Calculated properties

[r2SCAN with HSE06 band edges] Mg₄ZrN₄ (space group No. 2), S replacing N, 2i position, fractional coordinates 0.35, 0.34, 0.49: (+1/0) donor level above the valence band = 2.38 eV, (+1/0) donor level below the conduction band = 0.03 eV
[DFT-r2SCAN] 4H-carborundum, S–H defect pair (S_C–Hᵢ) (remark: S_C–H_i(+3) is lower with its parts further apart): (+3/+1) transition level above the valence band = 0.13 eV